the Sc-Cd compound ScCd2 in No. 191 was studied in GGA-PBEsol (remark: without LO-TO splitting), where its highest optical phonon frequency at Γ equals 172 cm-1.
the W-Ti compound WTi4 in No. 12 was studied in r2SCAN meta-GGA (remark: without LO-TO splitting), where its highest optical phonon frequency at Γ equals 228 cm-1.